First-principles data

Compound	Symmetry	Functional	Result
Na2SnH2F8	C2/m	DFT (r2SCAN)	hole mass (along b) 3.7 m_e; hole mass (along [101]) 18 m_e; hole mass (at 17° from [10−1]) 48 m_e
LaYRhIr	F-43m	DFT (r2SCAN)	electrons per atom (filled shells, Rh 4d) 8.4; band centre from the Fermi level (filled shells, Rh 4d) -2.00 eV; electrons per atom (filled shells, Ir 5d) 8.0; band centre from the Fermi level (filled shells, Ir 5d) -2.32 eV